First-principles data

Task: estimate the r²SCAN result for a neutral P vacancy in MgMnVP2O8F2 (P-1) (30-atom cell).
Answer: net spin moment of the cell 7 μB

Task: estimate the GGA-PBEsol result for a neutral nitrogen vacancy (next to 3 In and 1 Y) in tetragonal GaIn6N8Y (P-42m, no. 111) (32 atoms per supercell) (remark: doubtful).
Answer: net spin moment of the cell 0.190 μB and largest spin moment on one atom 0.019 μB

Q: What does PBE0 give for tin at the indium position (next to 3 P and 1 Sb) in trigonal GaIn3P2Sb2 (P3m1, no. 156) (with 8.33% tin) (remark: doubtful)?
A: The net spin moment of the cell is 0.000 μB and the largest spin moment on one atom is 0.000 μB.

Task: estimate the GGA-PBEsol result for neutral interstitial sulfur in tetragonal HgIn2S4 (I41/amd, no. 141) (28 atoms per supercell) (remark: doubtful).
Answer: net spin moment of the cell 0.111 μB and largest spin moment on one atom 0.031 μB

Task: estimate the r²SCAN result for a neutral chlorine vacancy (site 3 of 3) in monoclinic Cl3CrRb (C2/c, no. 15) (40 atoms per supercell) (remark: not the ground state).
Answer: net spin moment of the cell 33 μB and largest spin moment on one atom 3.918 μB

Q: What does DSH give for tungsten at the yttrium position (site 2 of 2) in h-InO3Y (1 out of 6) (remark: doubtful)?
A: The net spin moment of the cell is 2.5 μB and the largest spin moment on one atom is 1.999 μB.

Task: estimate the HSE06 result for a neutral rhodium vacancy in monoclinic CuLi2O4Rh (P2/m, no. 10) (32 atoms per supercell) (remark: doubtful).
Answer: net spin moment of the cell 5 μB and largest spin moment on one atom 1.026 μB

Q: What does HSE06 give for selenium at the bismuth position in hexagonal BiK3 (P63/mmc, no. 194) (1 out of 6) (remark: doubtful)?
A: The net spin moment of the cell is 0.995 μB.

Task: estimate the HLE17 result for Se substituting for N (site 2 of 2) in orthorhombic MgSiN2 (Pna21) (12.5% Se).
Answer: net spin moment of the cell 0.997 μB and largest spin moment on one atom 0.156 μB

Q: What does GGA-PBEsol give for iron at the niobium position in a sheet of NbTe2 (1 out of 12) (remark: doubtful)?
A: The net spin moment of the cell is 0.001 μB and the largest spin moment on one atom is 0.000 μB.

Task: estimate the r2SCAN+rVV10 result for manganese at the aluminum position (site 1 of 2) in monoclinic Al4O7Sr (C2/c, no. 15) (1 out of 8).
Answer: net spin moment of the cell 4 μB and largest spin moment on one atom 3.314 μB

Task: estimate the r²SCAN result for B substituting for Si (site 1 of 2) in δ′-SrSiO3 (P21/c) (1 in 8).
Answer: net spin moment of the cell 1 μB and largest spin moment on one atom 0.376 μB

Q: What does r2SCAN+rVV10 give for iron at the tellurium position (6-fold site) in rhombohedral O9Te4 (R-3, no. 148) (1 out of 8) (remark: doubtful: the moment doesn't fit the electron count, so bands are partly filled on this k-mesh)?
A: The net spin moment of the cell is 3.546 μB and the largest spin moment on one atom is 2.590 μB.

Task: estimate the PBEsol+SOC result for phosphorus at the oxygen position (site 3 of 4) in orthorhombic ordered Mg0.25Zn0.75O (Pmc21, no. 26) (1 out of 16) (remark: doubtful).
Answer: net spin moment of the cell 0.125 μB and largest spin moment on one atom 0.031 μB

Task: estimate the TASK result for Cr substituting for B in BN (F-43m) (1 in 27).
Answer: net spin moment of the cell 3 μB and largest spin moment on one atom 2.705 μB

Q: What does r2SCAN+D3(BJ) give for Se substituting for Br in BeBr2 (Ibam) (5% Se)?
A: The net spin moment of the cell is 0.999 μB and the largest spin moment on one atom is 0.519 μB.